Computed values

LDA gives Al6Ir2CoNb2Ti [Cmmm] (remark: doubtful: it includes the strain energy of another functional's geometry) an E_mix (ref. Ti3CoIr2Al6 and Nb3CoIr2Al6, both Cmmm) of -14.65 meV/atom.
optB86b-vdW predicts that PbCrF6 [R-3] has a density of electronic states g(E) within roughly 0.2 eV on either side of the Fermi level of 0.868 states/eV per atom, a spin polarization near EF of 100 % and a highest spin magnetic moment among all atomic sites of 1.920 μB.
HSE06 gives Bi2Sc6PS3 [C2/m] a formation energy from the elements of -1.51 eV atom⁻¹.
PBEsol predicts that Ti4GeC2P [P-6m2] has a wavenumber of the lowest-lying optical phonon at the Brillouin zone centre (negative if imaginary) of 112.2 cm⁻¹, a ρph(300 K) in the ab plane of 15.29 micro-ohm cm, a phonon-limited electrical resistivity ρc at room temperature of 25.07 micro-ohm cm, a λe-ph of 0.197 and an electronic MFP λe (T = 300 K) of 11.31 nm.